{"formula": "cubic CdS", "sg": "F-43m, cubic", "case": "Ge_S", "xc": "r2SCAN with HSE06 band edges", "remark": "a further charge may be stable", "highest stable defect charge state [e]": 4, "lowest stable net charge [e]": -1}
{"formula": "baddeleyite (O2Zr)", "case": "Al_Zr, μ_tot(q = +1) = 2 μB, μ_tot(q = 0) = 1 μB", "xc": "DD-r2SCAN", "remark": "the same atoms are lower as another defect", "mass-weighted displacement ΔQ between charge states +1 and 0 [amu^½ Å]": 2.40, "peak atomic displacement for the +1/0 charge-state pair [Å]": 0.13}
{"formula": "one Ag atom on free-standing monolayer 1H-TaS2 with two S vacancies, one in each face and as close as they can be", "case": "at the transition state for passing through", "xc": "rev-vdW-DF2", "d_⊥ from the sheet mid-plane [Å]": 0.02, "Bader charge of Ag [e]": -0.52, "Hirshfeld magnetic moment of Ag [μ_B]": 0.00, "N↑ − N↓ [μ_B]": 0, "shortest Ag-Ta distance [Å]": 2.53, "sheet deformation energy [eV]": 1.37}
{"formula": "pair of neutral Ne and Ge atoms in vacuum", "case": "lowest state found, referenced to the free atoms", "xc": "scalar-relativistic ωB97M-V", "remark": "not checked against measurements", "interaction potential at an internuclear distance of 0.45 Å [eV]": 876.6, "interaction potential at an internuclear distance of 0.5 Å [eV]": 645.3, "interaction potential at an internuclear distance of 0.6 Å [eV]": 373.2, "interaction potential at an internuclear distance of 0.7 Å [eV]": 229.6, "interaction potential at an internuclear distance of 0.8 Å [eV]": 138.5, "interaction potential at an internuclear distance of 0.9 Å [eV]": 82.60}
{"formula": "monoclinic Ga2O3", "case": "K_Ga, 4i site, CN = 6 (O), mean d = 2.00 Å", "xc": "DD-RSH-CAM", "remark": "the host's gap may be too wide", "(0/-) acceptor level above the valence band [eV]": 1.61, "(0/-) acceptor level below the conduction band [eV]": 4.13}
{"formula": "Si(001)-2×1 with all other surface sites capped by H", "case": "band of the scissor of AsH2 bonded to Ge (one mode per cell) at the reacting site after the step AsH3(g) → AsH2* + H* (at the two atoms of one dimer (bare Ge and bare Ge)), cell area 2.4 nm²", "xc": "DFT (PBEsol)", "remark": "not checked against measurements; the product may have lower forms; rough, from few k-points", "total in-plane IR intensity per cell (both components added) [km/mol]": 22}
{"formula": "bare Ru(0001) surface", "case": "reaction Ru(PhEt)(Et-chd) → Ru(PhEt)* + Et-chd* (Ru(PhEt)(Et-chd) = (1-ethyl-1,4-cyclohexadiene)(ethylbenzene)ruthenium) at a full inhibitor layer of pyridine (bound by pyridine → pyridine*; 2.5 per nm²), A = 1.57 nm², P = 10 Pa", "xc": "transition-state theory on r2SCAN+rVV10", "remark": "not checked against measurements; from a constrained structure, not a true saddle; the inhibitors move aside, over an unknown barrier; with estimated vibrations", "log10 of the attempt frequency for reaction from the adsorbed state in s⁻¹ at 250 °C": 15.0, "log10 k_fwd (k_fwd in s⁻¹, adsorbed reactant) at 250 °C": -32.2}
{"formula": "single hydrogen atom at an oxygen vacancy site in a-InGaZnO4", "case": "mean across 5 sites, each next to 2 Ga and 1 Zn, Fermi level at the bottom of the conduction band, with respect to ½O2 and ½H2", "xc": "hybrid DFT (HSE06)", "remark": "a learned potential made the glass; not checked against measurements", "formation energy in charge state +1 [eV]": 3.06}
{"formula": "gas-phase ion-pair formation e⁻ + AlH(OMe) → AlH⁺ + OCH3⁻ + e⁻", "xc": "B2GP-PLYP-D3(BJ)//ωB97X-D3(BJ)", "remark": "not checked against measurements", "thermochemical reaction threshold ΔE(0 K) [eV]": 10.11}
{"formula": "substitutional Mg on the Ni site at the Σ3 (112)[1-10] symmetric tilt grain boundary of CsCl-type NiAl", "case": "one solute per 0.80 nm² of boundary area", "xc": "DFT (PBEsol)", "remark": "not checked against measurements", "segregation energy at the most stable site, relative to a substitutional site in bulk NiAl (negative = favorable segregation) [eV]": -0.47}
{"formula": "bare W(110)", "case": "Cl atom (in Cl3Mo; bonded to Mo, and to W of the surface) of the adsorbed product of the step MoCl4* → MoCl3* + Cl* (earlier: MoCl5 dissociates at its bond to Cl), coverage 0.88 per nm²", "xc": "r2SCAN on r2SCAN+rVV10 geometries", "remark": "the product may have lower forms", "Bader effective charge of chlorine in the ground state [e]": -0.61, "q_Bader(Cl) with the core hole (hole charge included) [e]": -0.06, "increase in the adsorbate's Bader electron population with the core hole (an overestimate of the charge transfer)": 0.72}
{"formula": "amorphous InGaZnO_x (In/Ga/Zn molar ratio 1/2/1)", "case": "In atom (neighbours O at 2.13, 2.15, 2.16, 2.19, 2.20 and 2.26 Å; nearest metal Zn at 2.90 Å; 5.13 Å from the defect) at an O vacancy holding one H (charge 0; as H on metal; the missing O was bonded to 1 In and 2 Ga; nearest metals In at 1.5 Å, Ga at 1.8 Å, Zn at 2.3 Å, Ga at 2.8 Å and Zn at 3.7 Å)", "xc": "LAK on r2SCAN geometries", "remark": "not checked against measurements; a learned potential made the glass; the isotropic part lacks core polarization; this form is never the stable one in HSE06", "isotropic ¹¹⁵In HFCC [MHz]": 40.4, "principal hyperfine parameter A_ii of ¹¹⁵In (smallest in magnitude) [MHz]": 37.6, "¹¹⁵In HFCC (intermediate-magnitude principal component) [MHz]": 37.7, "principal ¹¹⁵In hyperfine coupling constant of greatest magnitude [MHz]": 45.8}
{"formula": "Si(OEt)4 adsorbed on bare α-quartz SiO2(0001), closed by siloxane bridges", "case": "molecular adsorbate, areal density 0.70 nm⁻²", "xc": "r2SCAN+rVV10", "adsorption-induced deformation energy of the surface [eV]": 0.02, "deformation energy of the adsorbate [eV]": 0.03, "interaction energy between the deformed adsorbate and the deformed surface [eV]": -0.79, "non-local dispersion part of the adsorption energy [eV]": -0.52}
{"formula": "Ir_W in a-Ru46W28N26", "case": "site-averaged", "xc": "DFT (r2SCAN)", "remark": "not checked against measurements; a learned potential made the glass; only 2 sites gave a value; sites were chosen for an easy hop of the host's atom", "binding energy to a neighboring W vacancy (positive = attractive) [eV]": -0.04}
{"formula": "amorphous InGaZnO_x (In/Ga/Zn molar ratio 1/1/2)", "case": "Zn atom (bonded to 4 O; 3.83 Å from the defect) at an O vacancy (charge +2; the missing O was bonded to 2 Ga and 1 Zn; nearest metals Ga at 1.7 Å, Zn at 1.9 Å, Ga at 1.9 Å, Zn at 3.3 Å and In at 3.3 Å)", "xc": "LAK on r2SCAN geometries", "remark": "such values missed their lab check; a learned potential made the glass; the structure isn't a minimum in HSE06; includes a lasting rearrangement of the glass", "⁶⁷Zn quadrupolar coupling constant C_Q [MHz]": -11.6}
{"formula": "a Si dangling bond (backed by three C) near the interface of nitrided SiO2 on the polar faces of 4H-SiC", "case": "0.7 Å into the 4H-SiC from interface 1, the Si face, (0001), of 4H-SiC against nitrided SiO2, total charge 0, reaction: Si• + HF → Si-F + H", "xc": "DFT (r2SCAN)", "remark": "one path at one site in one model; the reactants have a lower arrangement; not checked against measurements", "relative energy of the initial state (zero: separated neutral dangling bond and HF gas molecule) [eV]": -0.03}
{"formula": "formation of neutral [Au(OH)3(H2O)] and H⁺ from the [Au(OH)2(H2O)2]⁺ cation in water", "xc": "r2SCAN-D4/SMD//B3LYP-D4 with 12 explicit outer waters", "remark": "the same calculation in ωB97M-V/SMD missed its lab check; the method's mean absolute error on like measurements is 2.6 log units", "ionisation constant pKa at 25 °C": 1.1}
{"formula": "a-Ga-Zn-O (cation ratio Ga:Zn = 5:1)", "case": "Zn atom (bonded to 4 O at 2.01 to 2.15 Å), defect-free quenched configuration #1", "xc": "DFT (r2SCAN)", "remark": "such values missed their lab check; a learned potential made the glass; the sign means little, as η is near 1", "⁶⁷Zn quadrupolar coupling constant C_Q [MHz]": 15.5, "electric-field-gradient (EFG) asymmetry η": 1}
{"formula": "phosphosilicate glass with one P to eight Si (modelled as Si32P4O74)", "case": "reaction P=O + NH3 → P(NH2)-OH of one molecule with one P=O bond, at one 1.45 Å bond picked as typical, with the attacked P bonded to 4 O, and the double bond's O to 1 P", "xc": "PBE0-D3(BJ) on r2SCAN+rVV10 geometries", "remark": "barely checked against measurements; the glass is a bond-switching model; probably about 0.2 eV too low, to judge by coupled cluster on molecules", "energy of the activated complex relative to the free gas and the bare glass [eV]": 1.45, "reaction barrier measured from the molecule's most stable state beside the bond [eV]": 1.86}
{"formula": "amorphous InGaZnO_x (In/Ga/Zn molar ratio 2/1/1)", "case": "O atom (bonded to 2 In and 1 Ga; 2.73 Å from the defect) at interstitial H (charge -1; as H on metal; nearest metals Ga at 1.6 Å, In at 2.1 Å, Ga at 2.9 Å, Ga at 3.3 Å and Ga at 3.7 Å)", "xc": "HSE06 on r2SCAN geometries", "remark": "such values missed their lab check; a learned potential made the glass; usually not the lowest form at this charge; includes a lasting rearrangement of the glass", "¹⁷O quadrupolar coupling constant C_Q [MHz]": 5.53}
{"formula": "amorphous InGaZnO_x (In/Ga/Zn molar ratio 4/1/1)", "case": "O atom (of a hydroxyl; neighbours Ga at 1.84 Å (which has 4 O), In at 2.20 Å (6 O); H at 0.967 Å; 0.97 Å from the defect) at interstitial H (charge -1; as a hydroxyl; nearest metals Ga at 2.5 Å, Zn at 2.7 Å, In at 2.7 Å, Zn at 3.1 Å and In at 3.2 Å)", "xc": "HSE06 on r2SCAN geometries", "remark": "such values missed their lab check; a learned potential made the glass; it may ionize in a larger cell; metals trap two of the electrons, and in HSE06 such forms are almost never as stable as charge +1; the sign means little, as η is near 1", "¹⁷O quadrupolar coupling constant C_Q [MHz]": 7.40, "electric-field-gradient (EFG) asymmetry η": 1}
{"formula": "gas-phase reaction W(vtms)(CO)5 → W(vtms)(CO)4 + CO", "case": "vtms: vinyltrimethylsilane", "xc": "PBE0-D3(BJ)", "W-L bond length in the reactant (L = leaving ligand, bound through C) [Å]": 2.042, "total bond order to the leaving ligand (Wiberg-Mayer analysis)": 0.81, "relaxed force constant of the dissociating bond [N/m]": 248, "sum of Bader atomic charges over the leaving ligand in the reactant [e]": -0.27, "electronic dissociation energy to unrelaxed fragments [kJ mol⁻¹]": 217}
{"formula": "ilmenite LaGaO3", "case": "vanishing stress tensor", "xc": "DFT (LDA)", "remark": "not checked against measurements; the ilmenite-type cell is probably only metastable; the ilmenite-type cell's phonons weren't tested", "E − E_perovskite [meV per formula unit]": 1139.2}
{"formula": "gas-phase dissociative ionization e⁻ + MoCp(OMe) → MoCp⁺ + OCH3 + 2 e⁻", "xc": "PBE0-D3(BJ)//ωB97X-D3(BJ)", "remark": "not checked against measurements", "thermochemical reaction threshold ΔE(0 K) [eV]": 10.52}